Computed values

Calculations on AlRuO3 (R32) with r²SCAN yield a net magnetic moment μ of 0.00 Bohr magnetons per atom. With r²SCAN, we obtain for Hf3Be5Si (P-6m2) a net magnetic moment μ of 0.00 Bohr magnetons per atom. Calculations on Ra2Zr6N9 (P-1) with r²SCAN yield a net magnetic moment μ of 0.00 Bohr magnetons per atom. Calculations on BaPtO3 (P6_3/mmc) with r²SCAN yield a net magnetic moment μ of 0.00 Bohr magnetons per atom.